Relaxed structures from a DFT study of a Si vacancy near the interface of nitrided SiO2 on the polar faces of 4H-SiC

They can include metastable forms and reference structures, such as a clean host or a free molecule. Learned potentials proposed many of the starting structures, and made any amorphous part.

A periodic cell (C83H3N13O62Si121, charge -3, net moment 1 μB), relaxed in r2SCAN:
282
Lattice="11.0972 0 0 -0.4268 11.089 0 -0.4669 -0.38 26.8402" pbc="T T T"
C 7.986 0.707 0.538
C 2.026 2.064 0.712
C 3.287 7.294 0.697
C 0.208 7.954 0.687
C 10.128 2.946 0.794
C 6.337 6.524 0.758
N 5.004 1.382 0.913
C 1.214 5.064 0.857
N 8.374 8.79 0.88
N 5.405 9.569 0.86
N 2.449 10.254 0.932
N 10.543 10.976 0.888
N 7.092 3.615 0.959
N 4.192 4.291 0.963
N 9.249 5.832 0.995
Si 9.729 1.139 1.317
Si 5.026 7.859 1.297
Si 1.994 8.556 1.341
Si 10.044 9.294 1.306
Si 7.103 10.009 1.265
Si 1.576 0.327 1.369
Si 6.679 1.909 1.355
Si 3.759 2.595 1.371
Si 0.763 3.34 1.432
Si 8.773 4.144 1.437
Si 5.84 4.783 1.442
Si 2.943 5.52 1.434
Si 8.047 7.082 1.413
Si 4.139 10.762 1.37
Si -0.159 6.257 1.472
C 1.577 0.383 3.241
C 9.682 1.139 3.206
C 6.71 1.861 3.232
C 4.992 7.779 3.2
C 1.992 8.501 3.225
C 10.124 9.244 3.204
C 7.128 10.034 3.18
C 4.143 10.738 3.243
C 3.713 2.597 3.251
C 0.745 3.34 3.285
C 8.828 4.095 3.291
C 5.854 4.836 3.296
C 2.882 5.569 3.289
C -0.12 6.294 3.309
C 7.978 7.063 3.275
Si 6.277 0.146 3.888
Si 3.287 0.874 3.899
Si 0.3 1.609 3.893
Si 8.405 2.36 3.897
Si 5.429 3.096 3.905
Si 2.453 3.834 3.922
Si 10.544 4.568 3.929
Si 7.554 5.334 3.934
Si 4.581 6.068 3.92
Si 1.59 6.79 3.919
Si 9.689 7.543 3.915
Si 6.699 8.303 3.876
Si 3.709 9.012 3.878
Si 0.721 9.744 3.883
Si 8.836 10.492 3.858
C 8.835 10.485 5.748
C 6.279 0.144 5.775
C 3.291 0.877 5.772
C 0.299 1.612 5.763
C 8.41 2.358 5.773
C 5.438 3.101 5.774
C 2.448 3.838 5.788
C 10.544 4.577 5.789
C 7.554 5.332 5.801
C 4.577 6.069 5.795
C 1.586 6.792 5.793
C 9.686 7.539 5.784
C 6.693 8.29 5.771
C 3.71 9.01 5.77
C 0.726 9.74 5.76
Si 1.58 0.376 6.417
Si 9.691 1.119 6.406
Si 6.708 1.867 6.431
Si 3.735 2.602 6.415
Si 0.731 3.34 6.415
Si 8.832 4.089 6.42
Si 5.849 4.828 6.439
Si 2.872 5.563 6.437
Si -0.131 6.307 6.427
Si 7.979 7.057 6.435
Si 4.99 7.792 6.437
Si 2.002 8.517 6.433
Si 10.119 9.26 6.424
Si 7.131 10.007 6.427
Si 4.141 10.74 6.425
C 1.581 0.376 8.266
C 9.689 1.117 8.255
C 6.708 1.868 8.307
C 3.751 2.605 8.257
C 0.725 3.346 8.259
C 8.824 4.096 8.278
C 5.842 4.828 8.314
C 2.873 5.563 8.303
C -0.135 6.311 8.289
C 7.977 7.055 8.313
C 4.987 7.788 8.318
C 1.999 8.515 8.305
C 10.121 9.257 8.284
C 7.129 10.003 8.307
C 4.142 10.738 8.297
Si 2.043 2.099 8.91
Si 10.102 2.838 8.875
Si 7.129 3.598 8.948
Si 1.156 5.084 8.916
Si 9.265 5.811 8.944
Si -0.121 -0.103 8.983
Si 8.001 0.641 8.959
Si 4.989 1.375 8.952
Si 4.133 4.313 8.976
Si 6.268 6.555 8.96
Si 3.274 7.289 8.977
Si 0.288 8.035 8.961
Si 8.424 8.786 8.967
Si 5.414 9.514 8.97
Si 2.417 10.254 8.964
C 2.102 2.233 10.654
C 10.09 2.844 10.713
C 10.846 -0.145 10.759
C 7.973 0.659 10.844
C 4.985 1.382 10.843
C 7.136 3.608 10.835
C 1.143 5.122 10.768
C 9.261 5.807 10.836
C 6.268 6.555 10.847
C 2.547 10.111 10.791
C 4.164 4.338 10.877
C 3.268 7.271 10.877
C 0.267 8.026 10.86
C 8.405 8.762 10.852
C 5.418 9.504 10.867
Si 0.767 3.292 11.155
Si 9.767 1.119 11.424
Si 6.688 1.878 11.448
Si 8.876 4.06 11.436
Si 7.982 7.054 11.446
Si 3.644 2.581 11.469
Si 5.86 4.832 11.482
Si 2.837 5.533 11.49
Si -0.126 6.293 11.486
Si 4.974 7.769 11.497
Si 1.955 8.525 11.51
Si 10.138 9.339 11.472
Si 7.133 10.015 11.461
Si 4.109 10.759 11.496
C 0.736 3.309 12.885
C 9.736 1.176 13.333
C 6.683 1.892 13.325
C 7.995 7.058 13.319
C 3.676 2.61 13.414
C 8.9 4.058 13.357
C 5.9 4.838 13.398
C 2.822 5.511 13.43
C -0.137 6.261 13.439
C 4.964 7.735 13.423
C 1.952 8.502 13.408
C 10.121 9.317 13.411
C 7.118 10.021 13.357
C 4.118 10.729 13.402
Si 0.397 1.806 13.934
Si 8.428 2.356 13.911
Si 2.2 3.739 13.903
Si -0.363 4.38 13.893
Si 7.656 5.327 13.922
Si 3.668 8.995 13.946
Si 8.835 10.565 13.939
Si 6.253 0.166 13.956
C 1.563 0.439 13.957
Si 5.409 3.128 13.983
Si 4.545 5.973 14.043
Si 9.682 7.595 13.957
Si 6.698 8.276 13.97
Si 3.273 0.89 14.113
Si 1.556 6.732 14.073
Si 0.716 9.81 14.138
C 0.718 3.384 15.206
H 6.708 8.262 15.456
O 8.426 2.204 15.569
O 7.919 5.434 15.556
O 3.489 8.891 15.584
O 8.605 10.732 15.598
N 6.364 0.414 15.716
O 3.741 1 15.729
O 4.56 5.697 15.704
N 9.508 7.734 15.694
N 5.441 3.13 15.767
N 1.621 6.731 15.881
N 0.735 9.334 15.904
Si 7.986 0.76 16.178
Si 5.154 1.493 16.317
H 0.706 3.397 16.298
Si 2.131 8.371 16.302
Si 8.974 6.286 16.43
Si 5.017 4.502 16.714
Si -0.613 8.704 16.738
O 10.319 5.394 16.761
Si 0.597 6.193 17.176
O 7.99 0.876 17.775
O 3.912 3.93 17.822
O 6.096 5.169 17.755
O 8.223 6.747 17.771
O 0.01 7.603 17.789
O 2.623 8.311 17.84
O 9.741 9.612 17.88
O 5.035 1.566 17.958
Si 6.869 6.347 18.521
O 1.156 5.596 18.625
Si 4.029 2.591 18.729
O 5.962 7.684 18.693
O 0.286 0.618 18.82
O 2.564 1.931 18.929
Si 10.007 10.444 19.219
Si 7.645 0.394 19.254
Si 2.483 8.805 19.342
O 6.05 10.348 19.322
O 2.066 10.367 19.341
Si 1.745 0.7 19.521
Si 5.545 8.848 19.73
O 9.017 -0.224 19.82
O 7.415 5.826 19.957
Si 0.677 6.359 20.003
O 3.959 8.787 20.009
O 7.403 1.733 20.138
O 10.133 6.218 20.134
O 1.453 7.805 20.119
O 4.591 2.838 20.23
O -0.381 9.793 20.575
Si 8.792 5.526 20.746
O 8.914 3.895 20.861
O 1.452 0.843 21.134
O 6.241 8.458 21.137
Si 7.908 2.709 21.331
O 1.171 5.632 21.388
Si 5.114 2.622 21.73
Si 0.221 10.679 21.81
O 6.539 3.382 21.905
O 5.424 1.075 22.141
O 8.568 6.127 22.226
O 7.615 10.42 22.174
O 8.642 1.842 22.495
Si 6.613 9.207 22.497
O 10.544 0.082 22.757
O 3.985 3.118 22.765
O 1.263 9.915 22.796
Si 8.985 0.34 22.999
Si 1.277 5.781 22.984
O 5.314 9.815 23.239
O 2.326 6.926 23.435
Si 5.285 0.244 23.523
O 1.827 4.378 23.548
Si 7.724 6.604 23.493
O 7.328 8.157 23.452
O 6.391 5.7 23.665
O -0.11 6.125 23.729
O 3.726 0.228 23.871
Si 3.178 3.666 24.041
Si 2.036 10.366 24.153
O 8.641 0.021 24.568
O 4.578 7.321 24.65
O 6.156 0.871 24.755
O 4.192 4.688 24.778
Si 5.288 5.871 24.826
O 8.63 6.534 24.809
Si 2.982 7.525 24.779
O 2.57 9.062 24.917
O 1.504 0.14 25.114
O 2.642 2.535 25.062
Si 10.122 6.052 25.099
O -0.055 2.163 25.202
O 8.272 2.371 25.337
O 9.978 4.468 25.447
Si 7.61 0.866 25.516
Si 1.419 1.657 25.689
Si 9.733 2.913 25.827
O 2.537 6.707 26.111
O -0.289 7.153 26.108
O 6.118 5.892 26.199
H 0.796 4.69 26.608

A periodic cell (C83H3N13O62Si121, charge +2), relaxed in r2SCAN:
282
Lattice="11.0972 0 0 -0.4268 11.089 0 -0.4669 -0.38 26.8402" pbc="T T T"
C 7.985 0.719 0.554
C 2.028 2.078 0.719
C 3.285 7.307 0.699
C 0.207 7.968 0.689
C 10.129 2.956 0.801
C 6.342 6.531 0.757
N 5.006 1.397 0.937
C 1.215 5.077 0.871
N 8.375 8.808 0.9
N 5.405 9.588 0.878
N 10.545 10.992 0.91
N 7.094 3.624 0.983
N 4.192 4.303 0.984
N 9.25 5.842 1.017
N 2.451 10.272 0.955
Si 9.728 1.155 1.308
Si 5.027 7.872 1.273
Si 1.993 8.573 1.331
Si 10.048 9.31 1.296
Si 7.104 10.03 1.255
Si 1.578 0.347 1.361
Si 6.682 1.92 1.354
Si 3.756 2.607 1.36
Si 0.764 3.35 1.421
Si 8.777 4.152 1.427
Si 5.842 4.795 1.436
Si 2.944 5.536 1.426
Si 8.049 7.096 1.401
Si 4.139 10.779 1.363
Si -0.158 6.27 1.464
C 9.684 1.153 3.224
C 4.993 7.795 3.202
C 1.991 8.524 3.241
C 10.129 9.264 3.223
C 7.128 10.05 3.197
C 1.579 0.403 3.263
C 6.709 1.876 3.259
C 3.713 2.612 3.269
C 0.746 3.356 3.299
C 8.83 4.106 3.304
C 5.855 4.846 3.311
C 2.881 5.588 3.302
C -0.119 6.312 3.323
C 7.981 7.079 3.284
C 4.14 10.756 3.263
Si 8.837 10.507 3.846
Si 6.274 0.159 3.882
Si 3.287 0.893 3.895
Si 0.299 1.627 3.882
Si 8.409 2.37 3.89
Si 5.424 3.109 3.901
Si 2.455 3.853 3.906
Si 10.545 4.585 3.91
Si 7.558 5.35 3.914
Si 4.585 6.086 3.898
Si 1.591 6.813 3.904
Si 9.69 7.564 3.901
Si 6.699 8.318 3.855
Si 3.71 9.028 3.862
Si 0.723 9.768 3.881
C 6.269 0.154 5.801
C 3.29 0.902 5.809
C 0.3 1.636 5.79
C 8.416 2.364 5.8
C 5.429 3.113 5.808
C 2.448 3.863 5.802
C 10.544 4.6 5.796
C 7.56 5.346 5.804
C 4.584 6.087 5.793
C 1.588 6.824 5.807
C 9.69 7.57 5.799
C 6.696 8.303 5.774
C 3.71 9.027 5.785
C 0.731 9.78 5.806
C 8.836 10.5 5.766
Si 1.585 0.422 6.413
Si 9.697 1.119 6.397
Si 6.707 1.874 6.413
Si 3.718 2.628 6.414
Si 0.731 3.371 6.374
Si 8.832 4.104 6.391
Si 5.856 4.848 6.408
Si 2.881 5.596 6.398
Si -0.13 6.334 6.393
Si 7.982 7.073 6.407
Si 4.998 7.806 6.408
Si 2.009 8.547 6.425
Si 10.12 9.289 6.416
Si 7.127 10.015 6.402
Si 4.131 10.747 6.419
C 1.595 0.456 8.348
C 9.712 1.102 8.305
C 6.708 1.871 8.315
C 3.72 2.642 8.332
C 0.706 3.406 8.262
C 8.823 4.104 8.273
C 5.858 4.845 8.308
C 2.885 5.6 8.288
C -0.138 6.343 8.277
C 7.99 7.066 8.314
C 4.997 7.799 8.312
C 2.001 8.555 8.348
C 10.132 9.293 8.335
C 7.125 10.007 8.31
C 4.115 10.744 8.351
Si 10.081 2.852 8.838
Si 7.998 0.632 8.931
Si 4.996 1.383 8.926
Si 1.993 2.206 8.925
Si 7.133 3.605 8.919
Si 4.159 4.371 8.926
Si 1.165 5.152 8.854
Si 9.271 5.818 8.917
Si 6.282 6.569 8.934
Si 3.295 7.316 8.945
Si 0.29 8.037 8.948
Si 8.419 8.792 8.937
Si 5.416 9.511 8.946
Si -0.062 -0.092 8.976
Si 2.385 10.285 8.989
C 10.132 2.805 10.686
C 1.195 5.12 10.716
C 8.045 0.613 10.835
C 4.984 1.356 10.824
C 7.159 3.585 10.82
C 4.166 4.36 10.843
C 9.288 5.784 10.825
C 6.292 6.555 10.839
C 8.431 8.792 10.84
C 3.291 7.3 10.861
C 0.282 7.995 10.867
C 5.386 9.498 10.851
C 0.142 -0.096 10.97
Si 0.805 3.325 10.987
C 2.247 10.35 10.978
Si 6.749 1.863 11.445
Si 8.896 4.041 11.418
Si 8.014 7.036 11.441
Si 9.785 1.122 11.466
Si 3.87 2.664 11.485
Si 5.913 4.83 11.485
Si 2.854 5.56 11.491
Si -0.11 6.246 11.481
Si 5.002 7.754 11.503
Si 1.961 8.448 11.523
Si 10.136 9.227 11.52
Si 7.119 9.994 11.467
Si 4.105 10.726 11.494
C 1.504 -0.075 11.674
C 0.859 3.203 12.724
C 1.609 0.28 13.209
C 9.749 1.122 13.34
C 6.712 1.845 13.304
C 3.706 2.552 13.319
C 8.945 3.995 13.325
C 8.019 7.016 13.302
C 7.123 9.972 13.349
C 4.166 10.659 13.349
C 5.937 4.794 13.392
C 2.853 5.456 13.417
C -0.092 6.184 13.426
C 4.99 7.686 13.42
C 1.988 8.418 13.382
C 10.116 9.253 13.405
Si 0.401 1.744 13.755
Si 2.254 3.676 13.829
Si -0.315 4.29 13.791
Si 3.348 0.808 13.913
Si 8.436 2.318 13.933
Si 7.707 5.285 13.926
Si 3.707 8.931 13.945
Si 6.274 0.122 13.957
Si 5.471 3.091 13.996
Si 9.691 7.513 13.977
Si 6.721 8.222 13.988
Si 8.808 10.508 13.972
Si 4.58 5.925 14.063
Si 1.593 6.665 14.107
Si 0.722 9.629 14.069
C 0.788 3.185 15.063
O 3.579 0.93 15.543
O 8.003 5.387 15.531
H 6.734 8.216 15.467
O 8.383 2.162 15.564
O 3.502 8.916 15.559
O 8.531 10.716 15.59
N 6.274 0.387 15.685
N 5.333 3.063 15.734
O 4.561 5.647 15.692
N 9.527 7.723 15.675
N 0.753 9.398 15.805
N 1.659 6.759 15.869
H 0.734 3.161 16.149
Si 7.898 0.734 16.216
Si 4.993 1.417 16.27
Si 2.155 8.404 16.314
Si 9.021 6.259 16.45
Si 5.007 4.466 16.747
O 10.404 5.393 16.689
Si -0.613 8.742 16.71
Si 0.64 6.215 17.203
O 6.133 5.142 17.7
O 8.236 6.72 17.747
O 0.055 7.652 17.714
O 7.882 0.857 17.784
O 3.907 3.9 17.825
O 2.604 8.402 17.833
O 9.778 9.663 17.821
O 4.822 1.464 17.873
Si 6.88 6.321 18.534
O 1.182 5.629 18.626
O 5.965 7.651 18.686
O 0.257 0.627 18.835
Si 3.961 2.556 18.757
O 2.472 1.98 18.962
Si 10.002 10.437 19.232
Si 7.603 0.353 19.295
O 5.998 10.322 19.313
Si 2.465 8.84 19.377
O 2.064 10.406 19.357
Si 1.7 0.719 19.578
Si 5.533 8.812 19.746
O 8.548 10.773 19.769
O 7.44 5.786 19.938
Si 0.687 6.352 20.048
O 3.944 8.746 20.002
O 10.147 6.187 20.109
O 1.42 7.821 20.089
O 7.42 1.704 20.15
O 4.622 2.757 20.201
O -0.385 9.785 20.57
Si 8.81 5.497 20.762
O 8.927 3.87 20.866
O 6.234 8.436 21.141
O 1.412 0.838 21.177
Si 7.913 2.695 21.351
O 1.2 5.639 21.407
Si 5.117 2.602 21.738
Si 0.199 10.652 21.844
O 6.534 3.378 21.884
O 5.43 1.065 22.159
O 8.579 6.124 22.222
O 7.583 10.428 22.16
O 8.638 1.833 22.517
Si 6.601 9.199 22.505
O 3.97 3.125 22.734
O 10.513 0.036 22.776
O 1.251 9.888 22.813
Si 8.96 0.321 23.01
Si 1.3 5.78 23.012
O 5.302 9.797 23.252
O 2.361 6.918 23.448
O 7.343 8.16 23.448
Si 5.272 0.226 23.536
Si 7.733 6.607 23.492
O 1.827 4.371 23.573
O 6.4 5.702 23.668
O -0.092 6.14 23.74
O 3.71 0.217 23.871
Si 3.189 3.658 24.036
Si 2.029 10.35 24.167
O 8.616 0.007 24.579
O 4.594 7.316 24.721
O 6.131 0.862 24.781
O 4.208 4.671 24.782
Si 5.301 5.857 24.831
O 8.634 6.537 24.813
Si 2.996 7.524 24.796
O 2.568 9.055 24.949
O 1.501 0.129 25.137
O 2.66 2.526 25.07
Si 10.126 6.062 25.095
O -0.053 2.165 25.212
O 8.266 2.373 25.354
Si 7.594 0.871 25.507
O 9.986 4.48 25.472
Si 1.426 1.657 25.673
Si 9.733 2.92 25.814
O 2.52 6.703 26.129
O -0.292 7.159 26.125
O 6.136 5.855 26.215
H 0.793 4.703 26.621

A periodic cell (C83H3N13O62Si121, charge +2), relaxed in r2SCAN:
282
Lattice="11.0972 0 0 -0.4268 11.089 0 -0.4669 -0.38 26.8402" pbc="T T T"
C 7.983 0.704 0.542
C 2.023 2.061 0.714
C 3.285 7.289 0.69
C 0.207 7.951 0.682
C 10.127 2.942 0.795
C 6.341 6.516 0.754
N 5.004 1.38 0.923
C 1.215 5.061 0.863
N 8.371 8.788 0.887
N 5.404 9.568 0.864
N 2.448 10.252 0.941
N 10.54 10.973 0.896
N 7.093 3.61 0.975
N 4.192 4.287 0.975
N 9.249 5.826 1.011
Si 7.101 10.01 1.242
Si 1.574 0.327 1.347
Si 9.725 1.138 1.296
Si 6.679 1.904 1.342
Si 5.027 7.854 1.268
Si 1.993 8.552 1.319
Si 10.043 9.29 1.282
Si 4.138 10.76 1.348
Si 3.755 2.592 1.35
Si 0.762 3.335 1.415
Si 8.775 4.137 1.423
Si 5.84 4.779 1.431
Si 2.944 5.518 1.419
Si 8.047 7.078 1.398
Si -0.159 6.252 1.459
C 1.576 0.38 3.245
C 9.679 1.135 3.209
C 6.707 1.859 3.244
C 4.993 7.774 3.196
C 1.992 8.498 3.224
C 10.121 9.24 3.206
C 7.126 10.03 3.184
C 4.142 10.734 3.244
C 3.712 2.596 3.256
C 0.744 3.339 3.289
C 8.829 4.09 3.3
C 5.854 4.83 3.306
C 2.881 5.566 3.295
C -0.121 6.29 3.318
C 7.978 7.059 3.281
Si 3.709 9.007 3.848
Si 0.719 9.736 3.85
Si 8.834 10.488 3.832
Si 6.276 0.142 3.866
Si 3.289 0.873 3.868
Si 0.295 1.609 3.861
Si 8.404 2.355 3.878
Si 5.424 3.092 3.891
Si 2.452 3.832 3.901
Si 10.545 4.563 3.912
Si 7.554 5.331 3.916
Si 4.582 6.066 3.898
Si 1.59 6.788 3.896
Si 9.688 7.54 3.895
Si 6.697 8.3 3.851
C 6.275 0.14 5.782
C 3.294 0.878 5.77
C 0.294 1.613 5.76
C 8.409 2.354 5.785
C 5.431 3.096 5.796
C 2.446 3.837 5.798
C 10.546 4.571 5.803
C 7.554 5.327 5.808
C 4.578 6.067 5.797
C 1.586 6.792 5.799
C 9.686 7.537 5.795
C 6.693 8.286 5.773
C 3.71 9.007 5.77
C 0.723 9.734 5.756
C 8.833 10.482 5.753
Si 1.58 0.374 6.329
Si 9.688 1.113 6.369
Si 6.706 1.861 6.408
Si 3.725 2.602 6.393
Si 0.733 3.337 6.384
Si 8.83 4.087 6.396
Si 5.849 4.828 6.416
Si 2.875 5.568 6.407
Si -0.129 6.305 6.4
Si 7.975 7.054 6.411
Si 4.993 7.788 6.408
Si 2.006 8.517 6.395
Si 10.115 9.259 6.386
Si 7.125 10 6.397
Si 4.14 10.733 6.387
C 1.583 0.371 8.205
C 9.694 1.109 8.271
C 6.71 1.863 8.314
C 3.726 2.603 8.301
C 0.734 3.336 8.29
C 8.825 4.092 8.282
C 5.842 4.824 8.32
C 2.874 5.569 8.303
C -0.132 6.306 8.291
C 7.979 7.052 8.32
C 4.989 7.785 8.315
C 2.001 8.52 8.32
C 10.12 9.263 8.306
C 7.122 10 8.31
C 4.136 10.736 8.309
Si 2.021 2.068 8.817
Si -0.099 -0.098 8.851
Si 7.995 0.629 8.932
Si 5.004 1.372 8.933
Si 10.088 2.845 8.855
Si 7.129 3.598 8.932
Si 4.136 4.33 8.947
Si 1.164 5.091 8.887
Si 9.264 5.809 8.927
Si 6.268 6.553 8.944
Si 0.29 8.018 8.936
Si 8.41 8.782 8.937
Si 5.412 9.502 8.945
Si 2.417 10.255 8.871
Si 3.287 7.291 8.95
C 10.082 2.843 10.717
C 0.137 -0.034 10.836
C 8.051 0.631 10.845
C 5.019 1.373 10.841
C 1.983 1.825 10.754
C 7.138 3.602 10.836
C 1.168 5.051 10.761
C 9.269 5.804 10.838
C 8.442 8.821 10.847
C 4.107 4.299 10.87
C 6.265 6.556 10.851
C 3.255 7.316 10.872
C 0.278 7.995 10.857
C 5.369 9.514 10.862
C 2.251 10.402 10.873
C 1.597 0.382 10.966
Si 0.724 3.26 11.146
Si 9.798 1.156 11.435
Si 6.736 1.877 11.448
Si 8.86 4.071 11.437
Si 7.999 7.063 11.441
Si 3.688 2.532 11.47
Si 5.853 4.815 11.485
Si 2.832 5.55 11.492
Si -0.12 6.25 11.483
Si 4.975 7.768 11.503
Si 1.937 8.548 11.48
Si 10.187 9.303 11.467
Si 7.114 10.017 11.465
Si 4.085 10.779 11.468
C 0.782 3.266 12.884
C 6.702 1.879 13.319
C 8.008 7.067 13.309
C 9.789 1.15 13.35
C 3.659 2.576 13.393
C 8.916 4.044 13.362
C 5.901 4.824 13.4
C 2.832 5.514 13.432
C -0.114 6.245 13.441
C 4.97 7.728 13.428
C 1.972 8.51 13.376
C 10.146 9.345 13.398
C 7.099 10.016 13.355
C 4.073 10.724 13.374
Si 8.428 2.356 13.945
Si 2.233 3.755 13.904
Si -0.364 4.379 13.895
Si 7.667 5.33 13.934
Si 6.243 0.173 13.971
Si 0.367 1.882 14.011
Si 5.437 3.119 14.016
Si 9.685 7.574 13.976
Si 6.701 8.266 13.991
Si 3.69 8.977 13.958
Si 8.798 10.552 13.972
Si 3.297 0.891 14.125
Si 4.561 5.965 14.073
Si 1.567 6.715 14.115
Si 0.717 9.633 14.184
C 0.751 3.371 15.226
O 7.955 5.45 15.543
H 6.716 8.26 15.47
O 8.417 2.175 15.576
O 3.483 8.927 15.576
O 8.558 10.731 15.598
N 6.303 0.418 15.707
O 3.643 0.975 15.722
O 4.543 5.678 15.705
N 9.516 7.775 15.681
N 5.383 3.108 15.765
N 1.631 6.774 15.883
N 0.753 9.386 15.885
Si 7.93 0.748 16.227
H 0.722 3.36 16.313
Si 5.086 1.481 16.353
Si 2.169 8.387 16.361
Si 8.98 6.316 16.453
O 10.352 5.438 16.706
Si 5.012 4.506 16.761
Si 10.458 8.755 16.762
Si 0.606 6.23 17.218
O 6.131 5.186 17.716
O 7.913 0.87 17.796
O 3.912 3.929 17.837
O 8.213 6.794 17.755
O 0.031 7.663 17.756
O 2.636 8.347 17.87
O 9.75 9.69 17.856
O 4.958 1.547 17.959
Si 6.872 6.362 18.549
O 1.163 5.63 18.628
O 5.945 7.681 18.703
O 0.288 0.645 18.831
Si 4.005 2.602 18.791
O 2.537 1.96 18.955
Si 7.615 0.392 19.314
O 6.026 10.343 19.338
O 2.065 10.389 19.33
Si 10.011 10.478 19.252
Si 2.481 8.829 19.403
Si 1.736 0.718 19.57
O 9.003 -0.231 19.809
Si 5.543 8.84 19.773
O 7.445 5.811 19.94
O 3.954 8.782 20.044
O 10.147 6.205 20.122
Si 0.687 6.35 20.06
O 1.434 7.813 20.115
O 7.404 1.747 20.154
O 4.617 2.848 20.247
O -0.372 9.802 20.572
Si 8.808 5.52 20.772
O 8.926 3.895 20.88
O 1.451 0.836 21.17
O 6.259 8.441 21.154
Si 7.916 2.716 21.366
O 1.2 5.62 21.409
Si 5.125 2.632 21.769
Si 0.22 10.665 21.844
O 6.548 3.394 21.928
O 5.427 1.081 22.153
O 8.572 6.154 22.226
O 7.601 10.431 22.168
O 8.653 1.84 22.513
Si 6.615 9.209 22.519
O 10.535 0.057 22.773
O 3.978 3.13 22.772
O 1.264 9.889 22.808
Si 8.978 0.331 23.01
Si 1.298 5.774 23.015
O 5.304 9.809 23.238
O 2.356 6.918 23.443
Si 5.273 0.237 23.528
Si 7.727 6.618 23.503
O 7.341 8.173 23.477
O 1.825 4.372 23.589
O 6.393 5.713 23.665
O -0.1 6.135 23.73
O 3.714 0.222 23.872
Si 3.186 3.664 24.063
Si 2.037 10.35 24.166
O 8.632 0.012 24.577
O 4.593 7.32 24.717
O 6.138 0.864 24.771
O 4.204 4.68 24.804
Si 5.3 5.863 24.834
O 8.632 6.529 24.82
Si 2.994 7.521 24.791
O 2.572 9.054 24.946
O 1.502 0.125 25.13
O 2.657 2.526 25.086
Si 10.125 6.052 25.09
O -0.056 2.156 25.205
O 8.263 2.372 25.349
Si 7.598 0.868 25.503
O 9.988 4.47 25.464
Si 1.421 1.649 25.674
Si 9.732 2.912 25.81
O 2.519 6.694 26.119
O -0.287 7.145 26.118
O 6.144 5.859 26.211
H 0.793 4.69 26.613
